Simulation summary

HSE06 on r2SCAN geometries predicts that an H atom (of a hydroxyl; nearest O at 0.996 and 1.68 Å; its O has In at 2.24 Å (which has 6 O), In at 2.28 Å (6 O), In at 2.34 Å (6 O)) at interstitial H (charge +1; as a hydroxyl; nearest metals Zn at 2.4 Å, In at 2.5 Å, In at 2.6 Å, In at 2.7 Å and In at 3.0 Å) in amorphous In-Ga-Zn oxide (In:Ga:Zn = 5:1:6) (remark: such values missed their lab check, which had only other elements; a learned potential made the glass; the structure isn't a minimum in HSE06) has a quadrupole coupling C_Q of ²H of 0.202 MHz and a field-gradient asymmetry η of 0.01.
LAK on r2SCAN geometries gives an H atom (of a hydroxyl; nearest O at 0.987 and 1.73 Å; its O has Zn at 2.01 Å (which has 4 O), Zn at 2.04 Å (4 O), Zn at 2.24 Å (5 O)) at interstitial H (charge -1; as a hydroxyl; nearest metals Zn at 2.3 Å, Zn at 2.3 Å, Ga at 2.4 Å, Zn at 2.4 Å and Zn at 2.6 Å) in amorphous ternary oxide containing gallium and zinc in a mole ratio of 1 to 5 (remark: such values missed their lab check, which had only other elements; a learned potential made the glass; it may ionize in a larger cell; metals trap two of the electrons, and in HSE06 such forms are almost never as stable as charge +1) a quadrupole coupling C_Q of ²H of 0.220 MHz and a field-gradient asymmetry η of 0.09.
HSE06 on r2SCAN geometries gives an H atom (neighbours In at 1.84 Å (which has 5 O), Zn at 2.12 Å (4 O), In at 2.30 Å (4 O); nearest O at 2.45 and 2.53 Å) at an O vacancy with one H 2.1 Å away (charge -1; as H on metal; the missing O was bonded to 3 In and 1 Zn; the metals nearest to the vacant site are Zn at 1.7 Å, In at 1.7 Å, In at 2.1 Å, In at 2.6 Å and Zn at 3.6 Å) in amorphous In-Ga-Zn-O (In:Ga:Zn = 2:1:2) (remark: such values missed their lab check, which had only other elements; a learned potential made the glass; it may ionize in a larger cell; metals trap two of the electrons, and in HSE06 such forms are almost never as stable as charge +1) a quadrupole coupling C_Q of ²H of 0.040 MHz and a field-gradient asymmetry η of 0.58.
HSE06 on r2SCAN geometries gives an H atom (neighbours Zn at 1.65 Å (which has 3 O), In at 1.90 Å (5 O); nearest O at 2.66 and 2.86 Å) at an O vacancy holding two H (charge 0; as two H on metals; the missing O was bonded to 2 In and 1 Zn; nearest metals Zn at 2.0 Å, In at 2.2 Å, In at 2.5 Å, Zn at 2.7 Å and In at 3.5 Å) in amorphous ternary oxide containing indium and zinc in a mole ratio of 5 to 1 (remark: such values missed their lab check, which had only other elements; a learned potential made the glass; includes a lasting rearrangement of the glass) a quadrupole coupling C_Q of ²H of 0.059 MHz and a field-gradient asymmetry η of 0.51.
r²SCAN predicts that an H atom (neighbours Zn at 1.54 Å (which has 3 O), Ga at 1.83 Å (4 O); nearest O at 2.22 and 2.55 Å) at an O vacancy with one H 3.3 Å away (charge -1; as H on metal; the missing O was bonded to 2 Ga and 1 Zn; the metals nearest to the vacant site are Ga at 1.6 Å, In at 2.0 Å, Ga at 2.2 Å, Zn at 3.3 Å and In at 3.7 Å) in amorphous In-Ga-Zn-O (In:Ga:Zn = 10:1:1) (remark: such values missed their lab check, which had only other elements; a learned potential made the glass; it may ionize in a larger cell; metals trap two of the electrons, and in HSE06 such forms are almost never as stable as charge +1; includes a lasting rearrangement of the glass) has a quadrupole coupling C_Q of ²H of 0.084 MHz and a field-gradient asymmetry η of 0.28.
r²SCAN predicts that an H atom (neighbours Zn at 1.68 Å (which has 3 O), Zn at 1.72 Å (3 O); nearest O at 2.94 and 2.94 Å) at an O vacancy holding one H (charge +1; as H on metal; the missing O was bonded to 1 Ga and 3 Zn; nearest metals Zn at 1.7 Å, Zn at 2.3 Å, Zn at 2.5 Å, Zn at 2.6 Å and Ga at 3.3 Å) in amorphous ternary oxide containing gallium and zinc in a mole ratio of 1 to 2 (remark: such values missed their lab check, which had only other elements; a learned potential made the glass; includes a lasting rearrangement of the glass) has a quadrupole coupling C_Q of ²H of 0.065 MHz and a field-gradient asymmetry η of 0.26.
HSE06 on r2SCAN geometries gives an H atom (neighbours In at 1.81 Å (which has 4 O), In at 2.15 Å (5 O); nearest O at 2.58 and 2.64 Å) at an O vacancy holding one H (charge +1; as H on metal; the missing O was bonded to 3 In; nearest metals In at 2.0 Å, In at 2.3 Å, In at 2.4 Å, In at 3.1 Å and In at 3.2 Å) in amorphous ternary oxide containing indium and zinc in a mole ratio of 2 to 1 (remark: such values missed their lab check, which had only other elements; a learned potential made the glass; the structure isn't a minimum in HSE06) a quadrupole coupling C_Q of ²H of 0.042 MHz and a field-gradient asymmetry η of 0.63.
HSE06 on r2SCAN geometries gives an H atom (neighbours In at 1.85 Å (which has 5 O), In at 2.10 Å (4 O); nearest O at 2.49 and 2.51 Å) at an O vacancy holding one H (charge -1; as H on metal; the missing O was bonded to 3 In and 1 Zn; nearest metals In at 2.0 Å, Zn at 2.2 Å, In at 2.3 Å, In at 2.3 Å and Ga at 3.0 Å) in amorphous In-Ga-Zn-O (In:Ga:Zn = 3:1:1) (remark: such values missed their lab check, which had only other elements; a learned potential made the glass; it may ionize in a larger cell; metals trap two of the electrons, and in HSE06 such forms are almost never as stable as charge +1; includes a lasting rearrangement of the glass) a quadrupole coupling C_Q of ²H of 0.039 MHz and a field-gradient asymmetry η of 0.55.
r²SCAN gives an H atom (neighbours Ga at 1.69 Å (which has 2 O), Zn at 1.90 Å (3 O), Zn at 1.90 Å (4 O); nearest O at 2.47 and 2.55 Å) at an O vacancy holding one H (charge -1; as H on metal; the missing O was bonded to 2 Ga and 2 Zn; nearest metals Ga at 1.1 Å, Ga at 1.7 Å, Zn at 2.3 Å, Zn at 2.4 Å and Zn at 3.5 Å) in amorphous ternary oxide containing gallium and zinc in a mole ratio of 1 to 1 (remark: such values missed their lab check, which had only other elements; a learned potential made the glass; metals trap two of the electrons) a quadrupole coupling C_Q of ²H of 0.046 MHz and a field-gradient asymmetry η of 0.58.
HSE06 on r2SCAN geometries predicts that an H atom (of a hydroxyl; nearest O at 0.995 and 1.57 Å; its O has Ga at 1.95 Å (which has 4 O), Ga at 2.24 Å (5 O), In at 2.24 Å (6 O)) at interstitial H (charge +1; as a hydroxyl; nearest metals Ga at 2.4 Å, Ga at 2.5 Å, Ga at 2.6 Å, In at 2.8 Å and Ga at 2.8 Å) in amorphous ternary oxide containing indium and gallium in a mole ratio of 1 to 5 (remark: such values missed their lab check, which had only other elements; a learned potential made the glass) has a quadrupole coupling C_Q of ²H of 0.195 MHz and a field-gradient asymmetry η of 0.01.